Calculated properties

With DFT-r2SCAN, we obtain for ZrTa2C3 (space group I4/mmm) (+1.2% uniaxial strain along [100]) a volume of 12 Å³ per atom. With DFT-PBEsol, we obtain for CaBiPO6 (space group P312) a volume of 12 Å³ per atom.